DFT results

one S atom on free-standing graphene with a 21.8° tilt boundary of pentagons and heptagons by RPBE-D3(0) on r²SCAN+rVV10 geometries (remark: r2SCAN+rVV10 missed the one such barrier measured; bonds of the sheet break open; a lower site may be missing; the atom probably desorbs more easily than it passes; partly strain, at r2SCAN+rVV10's lattice constant) → barrier to pass through the sheet from where it lands 4.74 eV
silicon (Si), sodium–carbon defect pair (Na_i–C_Si), net spin 1 μB at charge 0 and 0 μB at charge -1 by HISS (remark: one charge is never the lowest (negative U); the pair isn't bound at some charges; this method missed its lab check) → transition level above valence band (0/-1) 1.03 eV, transition level below conduction band (0/-1) 0.39 eV